Q: What does a photodiode's simulation (drift-diffusion, with HSE06's gap and carriers and r²SCAN+rVV10's spectrum) give for Ba2Ag2ThSe5 (space group C2/m) (remark: for evenly absorbed light, since the calculation absorbs none)?
A: The PD bandwidth is 1.904 GHz and the J_sat is 526.8 A/cm².

Q: What does a photodiode's simulation (drift-diffusion, with HSE06's gap and AMSET on r²SCAN's bands) give for AlSiCN (space group P3m1) (remark: for evenly absorbed light, since the calculation absorbs none)?
A: The PD bandwidth is 43.46 GHz and the J_sat is 17527.9 A/cm².

Q: What does a photodiode's simulation (drift-diffusion, with HSE06's gap and AMSET on r²SCAN's bands) give for Mg4ZnO5 (space group C2/m) (remark: for evenly absorbed light, since the calculation absorbs none)?
A: The PD bandwidth is 21.92 GHz and the J_sat is 11293.2 A/cm².

Task: estimate the a photodiode's simulation (drift-diffusion, with HSE06's gap and AMSET on r²SCAN's bands) result for Sr4CaO5 (space group I4/m).
Answer: PD bandwidth 2.41 GHz, bandwidth-efficiency product 2.38 GHz, J_sat 589.8 A/cm² and quantum efficiency at a wavelength of 248 nm 99 %

Q: What does a photodiode's simulation (drift-diffusion, with HSE06's gap and AMSET on r²SCAN's bands) give for K4MgMo3O12 (space group P-1) (remark: for evenly absorbed light, since the calculation absorbs none)?
A: The PD bandwidth is 0.0387 GHz and the J_sat is 14.4 A/cm².

Task: estimate the a photodiode's simulation (drift-diffusion, with HSE06's gap and AMSET on r²SCAN's bands) result for CsSrBr3 (cesium strontium bromide) (space group Pnma).
Answer: PD bandwidth 2.53 GHz, bandwidth-efficiency product 2.53 GHz, J_sat 221.0 A/cm² and quantum efficiency at a wavelength of 193 nm 100 %

Q: What does a photodiode's simulation (drift-diffusion, with HSE06's gap and carriers and r²SCAN+rVV10's spectrum) give for InSbSe (space group Pm) (remark: for evenly absorbed light, since the calculation absorbs none)?
A: The PD bandwidth is 13.78 GHz and the J_sat is 3923.9 A/cm².

Task: estimate the a photodiode's simulation (drift-diffusion from r²SCAN+rVV10 and HSE06, with an input set by hand) result for chalcopyrite zinc germanium diarsenide (wavelength: 940, thickness: 600, diameter: 5, bias: 1.2, gap: HSE06, bands: hse06, shift: 0.1) (remark: with an input set by hand).
Answer: PD bandwidth 104.75 GHz, quantum efficiency at a wavelength of 940 nm 57 %, bandwidth-efficiency product 59.53 GHz and J_sat 42779.2 A/cm²

Q: What does a photodiode's simulation (drift-diffusion, with HSE06's gap and AMSET on r²SCAN's bands) give for Sr2Ag5ScS6 (space group C2/m)?
A: The PD bandwidth is 1.18 GHz, the bandwidth-efficiency product is 1.18 GHz, the J_sat is 125.0 A/cm² and the quantum efficiency at a wavelength of 355 nm is 100 %.

Q: What does a photodiode's simulation (drift-diffusion, with HSE06's gap and carriers and r²SCAN's spectrum) give for Ba4Hf3O10 (space group I4/mmm) (wavelength: 355, thickness: 2000, diameter: 50, bias: 3, gap: HSE06, bands: hse06) (remark: for evenly absorbed light, since the calculation absorbs none)?
A: The PD bandwidth is 0.68 GHz and the J_sat is 450.0 A/cm².

Task: estimate the a photodiode's simulation (drift-diffusion, with HSE06's gap and AMSET on r²SCAN's bands) result for HfSiO4 (hafnium(IV) silicate) (space group I41/amd) (remark: for evenly absorbed light, since the calculation absorbs none).
Answer: PD bandwidth 1.11 GHz and J_sat 407.9 A/cm²

Q: What does a photodiode's simulation (drift-diffusion, with HSE06's gap and AMSET on r²SCAN's bands) give for GeAsSe (space group Pnna) (wavelength: 355, thickness: 2000, diameter: 50, bias: 3, gap: HSE06, bands: semilocal)?
A: The PD bandwidth is 3.11 GHz, the quantum efficiency at a wavelength of 355 nm is 100 %, the bandwidth-efficiency product is 3.11 GHz and the J_sat is 160.2 A/cm².